DFT results

| compound | space group | method | result |
|---|---|---|---|
| VMoF6 | R-3 | r2SCAN+U | largest atomic moment 1.76 μB; magnetisation 0.55 T; lead of parallel spins over the best other order 3 meV per magnetic atom |
| Li<sub>4</sub>Ni<sub>3</sub>Fe<sub>4</sub>O<sub>11</sub> | Cm | r2SCAN+U | volume 9 Å³ per atom |